Simulation summary

Task: estimate the r2SCAN result for cubic Cs₂AgAlF₆ [Fm-3m].
Answer: depth of the self-trapped hole's level 3.93 eV and hole self-trapping energy 1.84 eV

Q: What does r2SCAN+rVV10 give for tetragonal Y₂NF₃ [I-42d]?
A: The theoretical band gap is 3.73 eV.

Task: estimate the r2SCAN+U result for hexagonal BeNiAl₄O₈ [P6₃mc].
Answer: shear modulus 133 GPa and Young's modulus 333 GPa

Q: What does r2SCAN+rVV10 give for a (121) slab of tetragonal NdAgCl₄ [I4₁/a]?
A: The surface energy is 0.37 J/m2.

Task: estimate the r2SCAN result for a (010) slab of orthorhombic ScCu₁₄Al [Pmm2] (remark: on the ScCu7 side of (010), with the saddle 0.23 eV below the gas).
Answer: barrier to splitting gaseous NH3 in r2SCAN 0.00 eV

Task: estimate the HSE06 result for hexagonal LaNb₃W₃MoS₁₄ [P-6].
Answer: theoretical least direct gap 1.97 eV and theoretical band gap with spin-orbit coupling 1.56 eV

Q: What does r2SCAN+rVV10 give for trigonal Mg₆Ni₃CdZn₂Sb₃Te₆ [P3m1]?
A: The density is 5.98 g/cm³, the energy above competing phases is 46 meV/atom, the cohesive energy is 3.20 eV/atom and the states at Fermi level is 0.17 per eV per atom.

Task: estimate the r2SCAN+rVV10 result for Zr3Te4 [P-3m1].
Answer: shear modulus 33 GPa and Young's modulus 82 GPa